Computed values

When Sr3LaAgMn2O9 (P321, no. 150) is calculated with r2SCAN, the rigidity modulus is 61 GPa and the Young's modulus (Y) is 157 GPa.
When B2O3 (Ia-3, no. 206) is calculated with r2SCAN, the rigidity modulus is 3 GPa and the Young's modulus (Y) is 7 GPa. Experiment gives B2O3 (amorphous) a shear modulus of 6.8 GPa (glass, listed for glass transition range). Experiment gives B2O3 (amorphous, glass) a Young's modulus of 17.4 GPa (ultrasonic).
We ran r2SCAN on NbIr2B2 (R3m, no. 160) and found that its rigidity modulus is 105 GPa and its Young's modulus (Y) is 277 GPa.
We ran r2SCAN+U on CuNi4O5 (Cmcm, no. 63) and found that its rigidity modulus is 71 GPa and its Young's modulus (Y) is 190 GPa.
When ZnIn3SnP5 (C222, no. 21) is calculated with r2SCAN, the rigidity modulus is 37 GPa and the Young's modulus (Y) is 95 GPa.
When Bi2NiMnO6 (P2_1/c, no. 14) is calculated with r2SCAN+U, the rigidity modulus is 69 GPa and the Young's modulus (Y) is 177 GPa.
We ran r2SCAN on AlVO4 (C2/m, no. 12) and found that its rigidity modulus is 87 GPa and its Young's modulus (Y) is 225 GPa.
We ran r2SCAN on Mg2InB2 (P6_3/mmc, no. 194) and found that its rigidity modulus is 49 GPa and its Young's modulus (Y) is 123 GPa.
When Ag2Mg2CdTe4 (C2/m, no. 12) is calculated with r2SCAN+rVV10, the rigidity modulus is 19 GPa and the Young's modulus (Y) is 49 GPa.
We ran r2SCAN on tetragonal PbTiO3 and found that its rigidity modulus is 44 GPa and its Young's modulus (Y) is 110 GPa. In experiments on PbTiO3 (P4mm), the Young's modulus is 81 GPa (298 K).
We ran r2SCAN on BeSiS3 (P-42m, no. 111) and found that its rigidity modulus is 27 GPa and its Young's modulus (Y) is 68 GPa.
We ran r2SCAN on Ag2HgSiTe4 (I-4, no. 82) and found that its rigidity modulus is 14 GPa and its Young's modulus (Y) is 39 GPa.